First-principles data

- decomposition of CHNH2* to NH2* + CH* on the Si-terminated (10-11) facet of hexagonal-phase MoSi2: r²SCAN+rVV10//rev-vdW-DF2 (remark: not checked against measurements) energy of reaction with all species adsorbed separately -1.32 eV
- amorphous InGaZnO4, Ga atom (bonded to 5 O; 2.51 Å from the defect) at interstitial H (charge -1; as a hydroxyl; nearest metals Ga at 2.5 Å, Ga at 2.5 Å, Zn at 2.6 Å, Zn at 3.0 Å and In at 3.3 Å): HSE06 on r²SCAN geometries (remark: such values missed their lab check; a learned potential made the glass; it may ionize in a larger cell; metals trap two of the electrons, and in HSE06 such forms are almost never as stable as charge +1; includes a lasting rearrangement of the glass) ⁷¹Ga NMR quadrupolar coupling parameter C_Q -12.3 MHz
- F-doped silicon oxide (SiOF) with 7 at.% F (amorphous Si36F8O68 model), one triplet O2 molecule, at one cell's lowest site, centred 3.15 Å from the nearest atom of the undisturbed glass, closest contact O to O 3.05 Å, at rest: r²SCAN+rVV10 (remark: the glass is a bond-switching model; the search can miss sites where the gas takes an electron or reacts) total Bader charge of the molecule -0.01 e, molecular spin moment ratio μ_mol/μ_free 0.99, bond distance within the molecule 1.225 angstrom, maximum host-atom displacement 0.04 angstrom, glass-network distortion energy ΔE_dist 0.00 eV
- the gas-phase dissociative electron attachment e⁻ + NiCl(OH) → Ni(OH)⁻ + Cl: B2GP-PLYP-D3(BJ)//ωB97X-D3(BJ) (remark: not checked against measurements; a ground state's spin is unsure) thermochemical threshold E_th(0 K) 3.34 eV
- one In atom adsorbed on Si(111) with each topmost Si atom capped by a single H: transition-state theory on r²SCAN+rVV10 (remark: this method missed its lab check on barriers; a lower site between the capping atoms may have been missed; only a scale, as the barrier is under 3 kT) hopping rate per path in the easiest direction at 100 °C 5.2e+10 s⁻¹, hopping rate per path in the easiest direction at 250 °C 1.2e+11 s⁻¹, hopping rate per path in the easiest direction at 400 °C 1.8e+11 s⁻¹
- thorium at the coherent interface between Ir(111) and Ru(0001), one solute atom per 0.77 nm², matched at 1:1 surface cells, rotated by 0°, Ru strained by 0.5% and 0.5%: DFT-PBEsol (remark: the same calculation in r2SCAN missed its lab check; an idealized interface, with no sites tried inside the Ru; the conductor would break within itself first) solute-induced change in the work of separation per solute atom in the Rice-Wang model, solute on the Ru side after fracture (negative = embrittling) -2.59 eV
- amorphous InGaZnO_x (In/Ga/Zn molar ratio 1/2/1), O atom (neighbours Ga at 1.86 Å (which has 4 O), Ga at 1.92 Å (5 O), In at 2.08 Å (6 O); 2.45 Å from the defect) at interstitial H (charge -1; as H on metal; nearest metals Zn at 1.7 Å, Ga at 1.9 Å, Ga at 2.5 Å, Ga at 2.8 Å and Zn at 3.1 Å): DFT-r2SCAN (remark: not checked against measurements; a learned potential made the glass; usually not the lowest form at this charge; includes a lasting rearrangement of the glass; without the cell's charged background, about 0.2 eV higher per unit of positive charge; with the core hole its sign may differ) initial-state chemical shift of the O 1s binding energy from its mean in the defect-free film -0.34 eV, initial-state oxygen 1s core-electron binding energy minus that of the same atom without the defect -0.95 eV
- CH3N(C)CHCN(CH2)CH3* → CH3N(C)CHCN(CH)CH3* + H* on Co(0001): rev-vdW-DF2 breaking C-H bond distance at the TS 1.62 angstrom, absolute value of the transition-state imaginary frequency, frozen slab 787 cm⁻¹, total net Bader charge of the adsorbed species in the TS geometry -1.02 e, ZPE correction to E_a,fwd -0.15 eV
- amorphous hydrogenated silicon with 10 at.% hydrogen content (simulated as H12Si108), reaction Si-H + H2 → Si-H + H2 of one molecule with one Si-H bond, at one 1.5 Å bond picked as typical, with the attacked Si bonded to H at 1.50, Si at 2.33, Si at 2.35 and Si at 2.48 Å, and the leaving H to 1 Si: transition-state theory on r²SCAN+rVV10 (remark: not checked against measurements; a learned potential made the glass; other bonds change too; some cells of the glass have a lower form; may be several orders of magnitude too high; no tunnelling or back reaction) log₁₀ of the pseudo-first-order rate constant per bond in s⁻¹, in equilibrium with gas at 1 bar and 25 °C -33.3
- amorphous Al2O3 surface with an OH density of 7.2 nm⁻², bis(ethylcyclopentadienyl)ruthenium adsorbed on a full inhibitor layer of aniline (bound by aniline + OH* → C6H6N* + H2O; 4.5 per nm²), less one molecule per cell,, 1.11 nm² cell: transition-state theory on rev-vdW-DF2//r²SCAN+rVV10 (remark: not checked against measurements; crowded by its periodic images; one patch of a glass that a learned potential made; the slab has a lower form; with estimated vibrations) activation energy for molecular desorption from the Arrhenius equation at 250 °C 0.55 eV, 150 °C rate constant for desorption as the intact molecule, as log10(k/s⁻¹) 11.7, 250 °C rate constant for desorption as the intact molecule, as log10(k/s⁻¹) 12.9
- aqueous hydrolysis of the Si-N bond of SiF3-N(SiH3)2 (Si3N4 cluster model) assisted by F⁻, 3 further explicit waters, etchant at 1 mol/L, associative path: ωB97M-V/C-PCM//B3LYP-D4 (remark: this method missed its lab check; in ωB97M-V/SMD it lies below a neighboring minimum, so is no barrier from that side) ΔG(TS3, 2 H transfers) vs. separated reactants at 25 °C 17.9 kJ/mol, Gibbs free energy of TS5 (H transfer) relative to the separated reactants at 25 °C 6.8 kJ/mol, Gibbs free energy of TS6 (Si-N bond cleavage) relative to the separated reactants at 25 °C 5.1 kJ/mol
- the gas-phase protolysis SiH3N(CH3)2 + HI → SiH3I + HN(CH3)2: ωB97X-D3(BJ) length of the reacting Si–N bond in the first reactant 1.72 angstrom, Si–N Mayer bond order in the first reactant (reacting bond) 1.11, Si partial charge in the first reactant (Hirshfeld scheme) 0.34 e, r(H-I) for the reacting bond of reactant 2 1.61 angstrom, Mayer's bond order for the reacting hydrogen-iodine bond in the second-listed reactant 0.99
- isolated neutral As–Tl atom pair, lowest electronic state found, head-on collision, by centre-of-mass energy: scalar-relativistic MP2 (remark: not checked against measurements) minimum internuclear distance at a collision energy of 300 eV 0.939 angstrom
- 4-layer WS2 slab in the AbA CaC AbA BaB configuration, sites lettered from the bottom, anions in capitals: HSE06-D3(BJ) on r²SCAN+rVV10 geometries (remark: not checked against measurements) out-of-plane potential difference (top minus bottom, in vacuum) -1.0 mV, vertical electric polarisation P_2D (upwards taken as positive) -0.009 pC/m
- COS adsorbate on a clean CoSi2(111) substrate ending in a Si/Co/Si trilayer, coverage 0.91 per nm², intact: rev-vdW-DF2 (remark: at best metastable, as a reacted form is lower in r2SCAN+rVV10) minimum C-Co distance between adsorbate C and surface Co 1.87 angstrom
- reaction Ru(tmm)* + O* → Ru* + CH2C(CH2)CH2O* on Ru(10-15), tmm: trimethylenemethane: r²SCAN+rVV10//rev-vdW-DF2 (remark: this method puts whole depositions too far uphill) energy of reaction with all species adsorbed separately 1.21 eV
- *Ti(NH3)Br → *Ti(NH2)Br + *H on the N/Ti-terminated TiN(100) facet: optB88-vdW//rev-vdW-DF2 (remark: this method puts whole depositions too far uphill) energy of reaction with all species adsorbed separately -0.90 eV
- alpha-quartz SiO2 (space group P3_221, trigonal), H–vacancy defect pair (H_i–v_Si), charge +1, spin 1, about C1 symmetry, nucleus: H with 1 O at 0.96 Å, part of the defect, 2.85 Å from the atom with the most spin: DFT-HSE06 eigenvalue of A(¹H) closest to zero -3.67 MHz, ¹H hyperfine parameter A_2 (principal values ordered by magnitude) -4.27 MHz, ¹H principal hyperfine coupling constant (largest in magnitude) 7.55 MHz
- amorphous In-Ga-Zn oxide (In:Ga:Zn = 1:4:1), O atom (bonded to 2 Ga and 1 Zn; 3.26 Å from the defect) at interstitial H (charge +1; as a hydroxyl; nearest metals In at 2.4 Å, Ga at 2.5 Å, Ga at 2.6 Å, Ga at 2.8 Å and Ga at 3.0 Å): LAK on r²SCAN geometries (remark: such values missed their lab check; a learned potential made the glass) ¹⁷O NMR quadrupolar coupling parameter C_Q 5.26 MHz
- near-interface oxygen vacancy in a-Al2O3/a-InGaZnO4, 5.1 Å into the amorphous InGaZnO4 from interface 2, at a site bonded to 2 In + 2 Zn: HISS (remark: one site in one model; the glass itself may hold the carrier; includes a wider rearrangement of the stack; not converged with the cell's size; a lower structure may be missing; the same calculation in HSE06 missed its lab check) +2/0 CTL referenced to the VBM of amorphous InGaZnO4 3.32 eV
- non-crystalline SiCN hydrogenated to 39 at.% H (cell formula Si36N22C28H54), reaction Si-C + HF → Si-F + H-C of one molecule with one Si-C bond, at one 1.91 Å bond picked as typical, with the attacked Si bonded to 1 N and 3 C, and the leaving C to 4 Si at angles of 99°, 102° and 108° to the bond: r²SCAN+rVV10 (remark: the glass is a bond-switching model) calculated band gap E_g at Γ of the pristine host (no molecule present) 3.89 eV, calculated Γ-point electronic gap of the cell in the initial state (molecule in place, not yet reacted) 3.91 eV, calculated Γ-point band gap of the cell at the transition state 3.79 eV, calculated Γ-point band gap of the product supercell 3.91 eV
- aqueous GeCl(OH)2-OGeH3, before any attack on the bond shown by the dash: B3LYP-D4/C-PCM germanium–oxygen separation along the bond to the leaving group 1.748 angstrom
- clean cubic TaN(100) in a distorted geometry, surface Ta atom (bonded to 5 N, and to Cl of the adsorbate; 0.7 Å below the adsorbate-free surface's top heavy atom) beside intact adsorbed SiMe3Cl, coverage 0.65 per nm²: r²SCAN+rVV10 (remark: the thin slab distorts; the surface is metastable, as it has a lower form; at best metastable, as a reacted form is lower) shortest Ta-N bond distance 2.18 angstrom, largest bond length d(Ta–N) 2.28 angstrom, Ta–Cl(ads) bond length 2.73 angstrom
- amorphous In-Zn oxide (In:Zn = 1:5), O atom (bonded to 1 In and 3 Zn; 3.20 Å from the defect) at an O vacancy (charge 0; the missing O was bonded to 3 In; nearest metals In at 1.8 Å, In at 1.9 Å, In at 2.3 Å, Zn at 3.1 Å and Zn at 3.2 Å): HSE06 on r²SCAN geometries (remark: such values missed their lab check; a learned potential made the glass) ¹⁷O NMR quadrupolar coupling parameter C_Q 2.02 MHz